Simulation summary

r2SCAN predicts that a Zn atom (with a share of the trapped electrons; neighbours O at 1.90, 1.94 and 1.99 Å; nearest metal In at 2.66 Å; 2.36 Å from the defect) at interstitial H (charge -1; as a hydroxyl; nearest metals Zn at 2.4 Å, Zn at 2.4 Å, In at 2.5 Å, In at 2.6 Å and Zn at 3.4 Å) in amorphous indium-zinc oxide (1:3 In:Zn) (remark: not checked against measurements; a learned potential made the glass; it may ionize in a larger cell; metals trap two of the electrons, and in HSE06 such forms are almost never as stable as charge +1; without the cell's charged background, about 0.2 eV higher per unit of positive charge; with the core hole its sign may differ) has an initial-state Zn 1s binding-energy shift (relative to its element's mean in the defect-free film) of 0.48 eV and an initial-state Zn 1s binding-energy shift (relative to the same atom without the defect) of 0.61 eV.

r2SCAN predicts that a Zn atom (bonded to 4 O; 3.19 Å from the defect) at interstitial H (charge -1; as a hydroxyl; nearest metals Zn at 2.2 Å, Zn at 2.3 Å, In at 2.5 Å, In at 2.6 Å and In at 2.7 Å) in a-InGaZnO4 (cooling rate 270 K/ps) (remark: not checked against measurements; a learned potential made the glass; metals trap two of the electrons, and in HSE06 such forms are almost never as stable as charge +1; includes a lasting rearrangement of the glass; without the cell's charged background, about 0.2 eV higher per unit of positive charge; with the core hole its sign may differ) has an initial-state Zn 1s binding-energy shift (relative to its element's mean in the defect-free film) of 0.12 eV and an initial-state Zn 1s binding-energy shift (relative to the same atom without the defect) of 0.11 eV.

r2SCAN gives a Zn atom (bonded to 3 O and 1 H; to 4 O without the defect; 1.76 Å from the defect) at an O vacancy holding one H (charge -1; as H on metal; the missing O was bonded to 4 Zn; nearest metals Zn at 1.8 Å, Zn at 1.9 Å, Zn at 2.4 Å, Zn at 2.6 Å and Zn at 3.2 Å) in amorphous indium-zinc oxide (1:5 In:Zn) (remark: not checked against measurements; a learned potential made the glass; it may ionize in a larger cell; metals trap two of the electrons, and in HSE06 such forms are almost never as stable as charge +1; without the cell's charged background, about 0.2 eV higher per unit of positive charge; with the core hole its sign may differ) an initial-state Zn 1s binding-energy shift (relative to its element's mean in the defect-free film) of 0.47 eV and an initial-state Zn 1s binding-energy shift (relative to the same atom without the defect) of 0.72 eV.

r2SCAN predicts that a Zn atom (bonded to 4 O; 3.49 Å from the defect) at interstitial H (charge +1; as a hydroxyl; nearest metals Zn at 2.5 Å, Zn at 2.5 Å, In at 2.5 Å, Ga at 2.8 Å and Ga at 2.8 Å) in amorphous InGaZnO_x (In/Ga/Zn molar ratio 4/2/3) (remark: not checked against measurements; a learned potential made the glass; without the cell's charged background, about 0.2 eV higher per unit of positive charge; with the core hole its sign may differ) has an initial-state Zn 1s binding-energy shift (relative to its element's mean in the defect-free film) of 0.29 eV and an initial-state Zn 1s binding-energy shift (relative to the same atom without the defect) of 0.06 eV.

r2SCAN predicts that a Zn atom (bonded to 3 O; 3.23 Å from the defect) at an O vacancy (charge 0; the missing O was bonded to 1 In, 1 Ga and 1 Zn; nearest metals Ga at 1.5 Å, Zn at 1.7 Å, In at 2.4 Å, Zn at 3.2 Å and In at 3.7 Å) in amorphous InGaZnO_x (In/Ga/Zn molar ratio 5/1/6) (remark: not checked against measurements; a learned potential made the glass; with the core hole its sign may differ) has an initial-state Zn 1s binding-energy shift (relative to its element's mean in the defect-free film) of 0.52 eV and an initial-state Zn 1s binding-energy shift (relative to the same atom without the defect) of -0.09 eV.

r2SCAN gives a Zn atom (bonded to 3 O and 1 H; to 4 O without the defect; 1.95 Å from the defect) at an O vacancy holding two H (charge 0; as two H on metals; the missing O was bonded to 1 In and 3 Zn; nearest metals Zn at 1.9 Å, Zn at 2.1 Å, Zn at 2.3 Å, In at 2.6 Å and Zn at 3.1 Å) in amorphous InGaZnO_x (In/Ga/Zn molar ratio 1/1/4) (remark: not checked against measurements; a learned potential made the glass; with the core hole its sign may differ) an initial-state Zn 1s binding-energy shift (relative to its element's mean in the defect-free film) of 0.33 eV and an initial-state Zn 1s binding-energy shift (relative to the same atom without the defect) of -0.24 eV.

r2SCAN gives a Zn atom (bonded to 4 O; 3.58 Å from the defect) at an O vacancy (charge 0; the missing O was bonded to 2 In and 2 Zn; nearest metals Zn at 1.7 Å, In at 1.8 Å, In at 2.5 Å, Zn at 2.6 Å and Zn at 3.5 Å) in amorphous In-Ga-Zn oxide (In:Ga:Zn = 1:1:2) (remark: not checked against measurements; a learned potential made the glass; with the core hole its sign may differ) an initial-state Zn 1s binding-energy shift (relative to its element's mean in the defect-free film) of 0.12 eV and an initial-state Zn 1s binding-energy shift (relative to the same atom without the defect) of 0.19 eV.

r2SCAN predicts that a Zn atom (with a share of the trapped electrons; neighbours O at 1.88, 2.03 and 2.26 Å; nearest metal Zn at 2.45 Å; 1.56 Å from the defect) at an O vacancy (charge 0; the missing O was bonded to 1 In and 3 Zn; nearest metals Zn at 1.5 Å, Zn at 1.6 Å, In at 2.0 Å, Zn at 3.1 Å and Ga at 3.6 Å) in amorphous InGaZnO_x (In/Ga/Zn molar ratio 2/1/2) (remark: not checked against measurements; a learned potential made the glass; with the core hole its sign may differ) has an initial-state Zn 1s binding-energy shift (relative to its element's mean in the defect-free film) of 0.71 eV and an initial-state Zn 1s binding-energy shift (relative to the same atom without the defect) of 0.65 eV.

r2SCAN gives a Zn atom (bonded to 4 O; 2.80 Å from the defect) at interstitial H (charge +1; as a hydroxyl; nearest metals Ga at 2.4 Å, Ga at 2.7 Å, In at 2.7 Å, Zn at 2.8 Å and Ga at 2.9 Å) in amorphous InGaZnO_x (In/Ga/Zn molar ratio 2/3/1) (remark: not checked against measurements; a learned potential made the glass; without the cell's charged background, about 0.2 eV higher per unit of positive charge; with the core hole its sign may differ) an initial-state Zn 1s binding-energy shift (relative to its element's mean in the defect-free film) of 0.02 eV and an initial-state Zn 1s binding-energy shift (relative to the same atom without the defect) of 0.10 eV.

r2SCAN gives a Zn atom (bonded to 4 O; 3.93 Å from the defect) at an O vacancy holding two H (charge 0; as two H on metals; the missing O was bonded to 4 In; nearest metals In at 2.3 Å, In at 2.6 Å, In at 2.6 Å, In at 2.8 Å and Zn at 3.0 Å) in amorphous In-Zn oxide (In:Zn = 1:2) (remark: not checked against measurements; a learned potential made the glass; with the core hole its sign may differ) an initial-state Zn 1s binding-energy shift (relative to its element's mean in the defect-free film) of -0.13 eV and an initial-state Zn 1s binding-energy shift (relative to the same atom without the defect) of -0.32 eV.

r2SCAN predicts that a Zn atom (neighbours O at 1.94, 1.98, 1.99 and 2.14 Å; nearest metal Zn at 2.78 Å; 3.58 Å from the defect) at an O vacancy (charge +2; the missing O was bonded to 1 In, 1 Ga and 2 Zn; nearest metals Ga at 1.9 Å, In at 2.4 Å, Zn at 2.4 Å, Zn at 2.9 Å and Zn at 3.0 Å) in amorphous In-Ga-Zn oxide (In:Ga:Zn = 3:1:2) (remark: not checked against measurements; a learned potential made the glass; includes a lasting rearrangement of the glass; without the cell's charged background, about 0.2 eV higher per unit of positive charge; with the core hole its sign may differ) has an initial-state Zn 1s binding-energy shift (relative to its element's mean in the defect-free film) of 0.46 eV and an initial-state Zn 1s binding-energy shift (relative to the same atom without the defect) of 0.44 eV.

r2SCAN gives a Zn atom (bonded to 4 O; 3.71 Å from the defect) at interstitial H (charge -1; as a hydroxyl; nearest metals Ga at 2.5 Å, Ga at 2.6 Å, Ga at 2.9 Å, Ga at 3.0 Å and Zn at 3.2 Å) in amorphous InGaZnO_x (In/Ga/Zn molar ratio 1/2/1) (remark: not checked against measurements; a learned potential made the glass; metals trap two of the electrons, and in HSE06 such forms are almost never as stable as charge +1; without the cell's charged background, about 0.2 eV higher per unit of positive charge; with the core hole its sign may differ) an initial-state Zn 1s binding-energy shift (relative to its element's mean in the defect-free film) of -0.33 eV and an initial-state Zn 1s binding-energy shift (relative to the same atom without the defect) of 0.00 eV.